crystal	symmetry	system	functional	remark	result
MoS₄Zr	Pm, No. 6	-	rVV10	-	frequency of the lowest Γ-point optical mode (negative values denote imaginary frequencies) 107.1 cm^-1
HfO₈TiZr₂	Pm, No. 6	(001)-plane biaxial strain: +2%	r2SCAN	-	frequency of the lowest Γ-point optical mode (negative values denote imaginary frequencies) -129.2 cm^-1; ε∞ (isotropic average) 3.185; directionally averaged long-wavelength refractive index 1.785
CuTi₂W	Fm-3m, No. 225	-	EAM (force field)	-	frequency of the lowest Γ-point optical mode (negative values denote imaginary frequencies) 177.4 cm^-1
BaNi₃	R-3m, No. 166	+2% uniaxial deformation along [0001]	PET-OMat-S (machine-learned potential)	-	frequency of the lowest Γ-point optical mode (negative values denote imaginary frequencies) 48.43 cm^-1
As₂Se₃	C2/m, No. 12	-3% uniaxial deformation along [100]	r2SCAN+D3(BJ)	-	frequency of the lowest Γ-point optical mode (negative values denote imaginary frequencies) 46.25 cm^-1
Mo3TaSe6Te2	P2/m	-	rVV10	-	frequency of the lowest Γ-point optical mode (negative values denote imaginary frequencies) -206.8 cm^-1
BaMgOPo	P63mc	+3% biaxial strain in the (0001) plane	HSE06	-	frequency of the lowest Γ-point optical mode (negative values denote imaginary frequencies) 35.44 cm^-1
AlNbRu₂	Fm-3m, No. 225	(001)-plane biaxial strain: +1%	HSE06	-	frequency of the lowest Γ-point optical mode (negative values denote imaginary frequencies) 202.3 cm^-1
wurtzite AsIn	-	+1% uniaxial deformation along [11-20]	r2SCAN	-	frequency of the lowest Γ-point optical mode (negative values denote imaginary frequencies) 42.00 cm^-1
AuCuRhY	Pmmm, No. 47	-	PBEsol	-	frequency of the lowest Γ-point optical mode (negative values denote imaginary frequencies) 103.6 cm^-1; electron-phonon interaction constant lambda 0.073; mean free path of electrons at 300 K 54.42 nm
Cs₂F₅NbO	I4mm, No. 107	-	r2SCAN	-	frequency of the lowest Γ-point optical mode (negative values denote imaginary frequencies) 31.68 cm^-1; ε∞ (isotropic average) 2.177; directionally averaged long-wavelength refractive index 1.475; optical anisotropy Δn (ne − no) 0.037
InRuSc₂	P4/mmm, No. 123	at p = 3 GPa	r2SCAN	-	frequency of the lowest Γ-point optical mode (negative values denote imaginary frequencies) 116.8 cm^-1
NiAuAgIn	I-4m2	-	PBEsol	doubtful: differences from other cells or methods may come from unequal k-meshes, smearings or other settings	frequency of the lowest Γ-point optical mode (negative values denote imaginary frequencies) 110.0 cm^-1
Cu₂Hf	P6/mmm, No. 191	-	PBEsol	-	frequency of the lowest Γ-point optical mode (negative values denote imaginary frequencies) 117.3 cm^-1
TiTeHI	R3m	-	HSE06+D3	-	frequency of the lowest Γ-point optical mode (negative values denote imaginary frequencies) 95.31 cm^-1
PbCdSn2Te4	P2/m	-	LDA	-	frequency of the lowest Γ-point optical mode (negative values denote imaginary frequencies) 28.85 cm^-1